PET-OMat-S (machine-learned potential) predicts that Cd4SbAsCl2 [I-4] (remark: without LO-TO splitting) has an ω_max(Γ) of 219 cm⁻¹.

r2SCAN gives Ga₄PAsSb₂ [R3m] (under an applied pressure of 3 GPa) a DOS within ~0.2 eV of E_F of 0.017 states/eV per atom.

r2SCAN+D3(BJ) predicts that ordered Sn₀.₅Ge₀.₅Se₂ [C2/m] has a wavenumber of the lowest-lying optical phonon at the Brillouin zone centre (negative if imaginary) of 70.04 cm⁻¹.

HISS predicts that CrSnO2 [P63/mmc] (-0.75% biaxial strain in the (11-20) plane) has a computed band gap E_g of 0.00 eV.